Cu8Ru (I4/mmm); r2SCAN+SOC; N(E) within ~0.2 eV of EF: 0.642 states/eV per atom
Ni5Ag4 (I4/mmm), on the lattice of Pd5Ag4; WC; N(E) within ~0.2 eV of EF: 1.352 states/eV per atom; spin polarisation near the Fermi level: -71.19 %; maximum local spin moment: 0.626 μ_B